gold indium tin antimonide (Au4In3Sn2Sb) (P3m1), neutral vacant Sn site (Va_Sn) (4-fold site), 30-atom supercell, referenced to the pure elements / r2SCAN / formation energy: 0.61 eV
In2GaPAs2 (Pm), neutral vacant P site (Va_P) (next to 3 Ga and 1 In), 24-atom supercell, referenced to the pure elements / PET-OMAD-S (machine-learned potential) / formation energy: 2.47 eV
scandium iron silicide (ScFe4Si2) (P42/mnm), neutral vacant Si site (Va_Si), 28-atom supercell, referenced to the pure elements / HSE06 (remark: doubtful: it includes the strain energy of another functional's geometry) / formation energy: 1.49 eV
Pb3Sn2SSe4 (I4/mmm), neutral antisite Se on the Pb sublattice (Se_Pb) (next to 6 Se), 30-atom supercell, referenced to the pure elements / HSE06 / formation energy: 2.50 eV
Ir-Ga-Al compound Ir5GaAl4 (P4/mmm), neutral vacant Ir site (Va_Ir) (site 2 of 3), 40-atom supercell, referenced to the pure elements / LDA (remark: doubtful: it includes the strain energy of another functional's geometry) / formation energy: 1.54 eV
Ti3WSi8 (C222), neutral Si vacancy (next to 9 Si, 4 Ti and 1 W), 24-atom cell, from the pure elements / GAM / formation energy: 4.98 eV
MnPd6In (P4/mmm), neutral Pd-on-In antisite, 32-atom cell, from the pure elements / vdW-DF (remark: doubtful: it includes the strain energy of another functional's geometry) / formation energy: 1.03 eV
Mn-Ru-Fe-Al compound MnRuFeAl (R3m), neutral vacant Fe site (Va_Fe), 32-atom supercell, referenced to the pure elements / HSE06 (remark: doubtful: it includes the strain energy of another functional's geometry) / formation energy: 0.06 eV
radium thorium nitride (RaThN2) (P63/mmc), neutral Ar in an interstitial position (Ar_i), 32-atom supercell, referenced to the pure elements / PET-MAD-S 1.6 (machine-learned potential) / formation energy: 5.86 eV
cadmium zinc indium oxide (CdZnIn4O8) (R3m), neutral vacant Zn site (Va_Zn), 56-atom supercell, referenced to the pure elements / PBEsol+D3(BJ) (remark: doubtful: it includes the strain energy of another functional's geometry) / formation energy: 6.30 eV
Sn6GeO8 (P63mc), neutral vacant O site (Va_O) (site 1 of 4), 30-atom supercell, referenced to the pure elements / MACE-MPA-0 (machine-learned potential) / formation energy: 3.96 eV
Y-Pt-Cu compound Y2Pt5Cu5 (Pmmm), neutral vacant Pt site (Va_Pt) (next to 4 Cu, 5 Pt and 3 Y), 24-atom supercell, referenced to the pure elements / HSE06 (remark: doubtful: it includes the strain energy of another functional's geometry) / formation energy: 1.70 eV
RuCu3Al8 (C222), neutral Ru-on-Cu antisite (site 1 of 3), 36-atom cell, from the pure elements / SevenNet-0 (machine-learned potential) (remark: doubtful: it relaxed to a cell whose proportions differ from the given one's by over 8%) / formation energy: -1.36 eV
Pd-Ni-Zn compound Pd2NiZn (P4/mmm), neutral vacant Pd site (Va_Pd), 32-atom supercell, referenced to the pure elements / PBEsol / formation energy: 1.69 eV
HfMoPt4Si6 (Pm), neutral Si vacancy (next to 2 Hf, 4 Pt and 2 Si), 24-atom cell, from the pure elements / r2SCAN / formation energy: 1.95 eV
MgCd2SeTe2 (C2), neutral Li interstitial, 24-atom cell, from the pure elements / MS0 (remark: doubtful: it includes the strain energy of another functional's geometry) / formation energy: 0.17 eV
La2MoO6 (P21/c), neutral La interstitial, 36-atom cell, from the pure elements / TM (remark: doubtful: it includes the strain energy of another functional's geometry) / formation energy: -3.70 eV
CdHgSSe (P3m1), neutral vacant Hg site (Va_Hg) (next to 3 S and 1 Se), 36-atom supercell, referenced to the pure elements / r2SCAN / formation energy: 2.53 eV
titanium ruthenium oxide (TiRu3O8) (P2/m), neutral antisite Ti on the Ru sublattice (Ti_Ru) (site 2 of 2), 48-atom supercell, referenced to the pure elements / PBEsol / formation energy: -5.26 eV
Ti-Pd-Al compound Ti3Pd2Al2 (R-3m), neutral antisite Al on the Ti sublattice (Al_Ti) (next to 6 Al, 4 Pd and 4 Ti), 28-atom supercell, referenced to the pure elements / SevenNet-0 (machine-learned potential) / formation energy: -0.25 eV
Co-Pt-Ni compound CoPt2Ni2 (R3m), neutral vacant Pt site (Va_Pt) (next to 3 Ni and 9 Pt), 35-atom supercell, referenced to the pure elements / r2SCAN / formation energy: 1.09 eV
silver aluminum telluride (Ag2AlTe3) (Cc), neutral antisite Ag on the Al sublattice (Ag_Al), 36-atom supercell, referenced to the pure elements / AM05 (remark: doubtful: it includes the strain energy of another functional's geometry) / formation energy: 1.95 eV
GaAl5N4P2 (Cm), neutral antisite Al on the P sublattice (Al_P) (site 2 of 2), 24-atom supercell, referenced to the pure elements / HSE06 (remark: doubtful: it includes the strain energy of another functional's geometry) / formation energy: 4.37 eV
In4Ga3As6Sb (R3m), neutral vacant Ga site (Va_Ga) (next to 3 As and 1 Sb), 42-atom supercell, referenced to the pure elements / PBEsol / formation energy: 2.73 eV